First-principles data

rhombohedral Co2Ti3Nb(PO4)6 (R3) / r2SCAN+U / max. atomic-sphere spin moment m_s 2.58 μ_B
orthorhombic FeTaO4 (Pnc2) / r2SCAN+U / max. atomic-sphere spin moment m_s 4.00 μ_B / average spin splitting in the highest 1 eV of occupied states 0.051 eV / average spin splitting within 1 eV above the conduction band minimum 0.026 eV / relative energy of the lowest-lying non-altermagnetic spin structure (lowest altermagnet taken as zero) 1.0 meV per magnetic atom; vs experiment: FeTaO4 (P42/mnm): ordered moment = 2.96 μB (for Fe, 77 K)